Simulation summary

HfNF in #14 / HSE06 hybrid DFT / calculated min. direct gap: 4.13 eV / ρ: 9.38 g/cm3 / decomposition energy (negative if stable): -50 meV atom⁻¹
PdF2-type MgF<sub>2</sub> / HSE06 hybrid DFT / calculated min. direct gap: 9.39 eV [experiment: MgF2 (P42/mnm): band gap 12.2 eV]
Hg<sub>3</sub>Zn<sub>2</sub>P<sub>2</sub>O<sub>8</sub> in #14 / HSE06 hybrid DFT / calculated min. direct gap: 3.51 eV
FeSr<sub>2</sub>H<sub>6</sub> in #225 / HSE06 hybrid DFT / calculated min. direct gap: 3.80 eV
PaTlOBr<sub>4</sub> in #12 / HSE06 hybrid DFT / calculated min. direct gap: 3.50 eV
Cs2Ag2ZrTe4 in P42/mcm / HSE06 hybrid DFT / calculated min. direct gap: 2.37 eV
Zn<sub>2</sub>CaK<sub>2</sub>Te<sub>4</sub> in #12 / r²SCANh / calculated min. direct gap: 2.20 eV / ρ: 4.27 g/cm3
CaCs<sub>2</sub>Cl<sub>4</sub> in #139 / HSE06 hybrid DFT / calculated min. direct gap: 6.62 eV
TaInOF<sub>4</sub> in #5 / HSE06 hybrid DFT / calculated min. direct gap: 4.17 eV / bandgap calculated with spin–orbit coupling (SOC): 3.98 eV
K2AgP in Cmcm / HSE06 hybrid DFT / calculated min. direct gap: 1.94 eV
CaBO2(OH) in P21 / HSE06 hybrid DFT / calculated min. direct gap: 6.50 eV
HF<sub>4</sub>NO in #4 / HSE06 hybrid DFT / calculated min. direct gap: 8.01 eV
TiSrCl<sub>6</sub> in #148 / HSE06 hybrid DFT / calculated min. direct gap: 3.49 eV
Ga<sub>2</sub>Se<sub>5</sub> in #87 / HSE06 hybrid DFT / calculated min. direct gap: 2.36 eV
SnN<sub>2</sub>H<sub>4</sub>F<sub>2</sub> in #12 / HSE06+D3 / calculated min. direct gap: 4.88 eV / ρ: 3.76 g/cm3 / decomposition energy (negative if stable): -11 meV atom⁻¹
Hg<sub>2</sub>I<sub>2</sub>ClF in #8 / HSE06 hybrid DFT / calculated min. direct gap: 2.90 eV
KGeAs in #186 / HSE06 hybrid DFT / calculated min. direct gap: 0.86 eV
SnMnCs<sub>2</sub>Cl<sub>6</sub> in #123 / HSE06 hybrid DFT / calculated min. direct gap: 1.96 eV / bandgap calculated with spin–orbit coupling (SOC): 1.76 eV
Nb<sub>2</sub>PbO<sub>6</sub> in #15 / HSE06 hybrid DFT / calculated min. direct gap: 4.00 eV
NbNaS<sub>2</sub> in #194 / HSE06 hybrid DFT / calculated min. direct gap: 1.72 eV
InGeSe in #166 / HSE06 hybrid DFT / calculated min. direct gap: 0.75 eV
HfSnO4 in Cmmm / HSE06 hybrid DFT / calculated min. direct gap: 4.15 eV / ρ: 8.11 g/cm3 / decomposition energy (negative if stable): 23 meV atom⁻¹
NbO<sub>5</sub>As in #85 / r2SCAN meta-GGA / calculated min. direct gap: 3.88 eV
ZrRaO<sub>3</sub> in #221 / HSE06 hybrid DFT / calculated min. direct gap: 4.85 eV
Na2ZnSiS4 in C2 / HSE06 hybrid DFT / calculated min. direct gap: 4.39 eV
chalcopyrite GaLiTe<sub>2</sub> in #122 / PBE0 / calculated min. direct gap: 3.22 eV / ρ: 4.61 g/cm3 [experiment: band gap 2.41 eV (chalcopyrite, single crystal, 298 K)]
Mg<sub>2</sub>CuCsTe<sub>3</sub> in #40 / HSE06 hybrid DFT / calculated min. direct gap: 1.70 eV / bandgap calculated with spin–orbit coupling (SOC): 1.66 eV
InScRb<sub>2</sub>O<sub>4</sub> in #82 / HSE06 hybrid DFT / calculated min. direct gap: 4.50 eV
KAgAl2Cl8 in I-4 / HSE06 hybrid DFT / calculated min. direct gap: 5.35 eV
Sr2Mg2CuP3 in P63/mmc / HSE06 hybrid DFT / calculated min. direct gap: 1.94 eV
LiCsBr<sub>2</sub> in #122 / HSE06 hybrid DFT / calculated min. direct gap: 5.34 eV
Sn<sub>2</sub>GaHg<sub>3</sub>F<sub>9</sub> in #2 / HSE06 hybrid DFT / calculated min. direct gap: 2.63 eV